[r2SCAN+rVV10] Pca2_1 Hf0.5Zr0.5O2 (101) slab in vacuum (16 cation layers), polar axis c, Hf and Zr in alternate planes, bare (remark: not checked against measurements; it may have no barrier to the lower form; only metastable): out-of-plane distance between metal-ion layers 7 and 8, numbered from the positively poled face = 1.838 Å, out-of-plane distance between metal-ion layers 8 and 9, numbered from the positively poled face = 1.839 Å, out-of-plane distance between metal-ion layers 9 and 10, numbered from the positively poled face = 1.837 Å, out-of-plane distance between metal-ion layers 10 and 11, numbered from the positively poled face = 1.843 Å, out-of-plane distance between metal-ion layers 11 and 12, numbered from the positively poled face = 1.842 Å, out-of-plane distance between metal-ion layers 12 and 13, numbered from the positively poled face = 1.825 Å